Compound, Space group, Case, Functional, Remark, Result
bismuth antimonide, Fm-3m, -, r2SCAN+SOC, doubtful, N(E) within ~0.2 eV of E_F 0.362 states/eV per atom; average Fermi velocity 6.238 10⁵ m/s
SrHfCu2Sb4, P4mm, -, rSCAN, -, N(E) within ~0.2 eV of E_F 0.355 states/eV per atom
YZn5, P6/mmm, -, WC, -, N(E) within ~0.2 eV of E_F 0.315 states/eV per atom
titanium monoaluminide, P-6m2, -, GGA-PBE, -, N(E) within ~0.2 eV of E_F 1.185 states/eV per atom; average Fermi velocity 3.021 10⁵ m/s; DOS spin polarization near E_F -15.12 %; maximum atom-resolved spin moment 0.220 μ_B; energy per atom referenced to the CuPt-type structure -62.05 meV atom⁻¹
hcp elemental ruthenium, P6_3/mmc, -2.4% biaxial strain in the (11-20) plane, LDA, -, N(E) within ~0.2 eV of E_F 0.733 states/eV per atom; average Fermi velocity 6.985 10⁵ m/s; E(ε) − E(0) 38.82 meV atom⁻¹; mean in-plane stress σ_∥ (positive = tensile) -20.18 GPa
rock-salt LaAs, Fm-3m, -3.6% biaxial strain in the (001) plane, GGA-PBEsol, doubtful, N(E) within ~0.2 eV of E_F 0.127 states/eV per atom
AuBiSSe, R3m, -, r2SCAN+D4, -, N(E) within ~0.2 eV of E_F 0.231 states/eV per atom; average Fermi velocity 4.117 10⁵ m/s
alpha-diplatinum silicide, -, +0.5% biaxial strain in the (001) plane, GGA-PBEsol, -, N(E) within ~0.2 eV of E_F 0.263 states/eV per atom; average Fermi velocity 9.962 10⁵ m/s; E(ε) − E(0) 0.708 meV atom⁻¹; mean in-plane stress σ_∥ (positive = tensile) 1.487 GPa
LaS, Fm-3m, on the lattice of YS, PW91, -, N(E) within ~0.2 eV of E_F 0.452 states/eV per atom; average Fermi velocity 8.423 10⁵ m/s
VMoN2, P-6m2, -, LDA, -, N(E) within ~0.2 eV of E_F 0.616 states/eV per atom
B2 NiMn, Pm-3m, -, LDA, -, N(E) within ~0.2 eV of E_F 0.964 states/eV per atom; average Fermi velocity 3.000 10⁵ m/s; DOS spin polarization near E_F -45.24 %; maximum atom-resolved spin moment 3.237 μ_B
CoPtNi2Si4, Pm, -, BLYP, -, N(E) within ~0.2 eV of E_F 0.339 states/eV per atom